First-principles data

Formula & Space group & Functional & Work function φ [eV] \\
\hline
Er$_2$RhSi$_3$(110) surface & C222$_1$, No. 20 & r2SCAN+rVV10 & 4.16 \\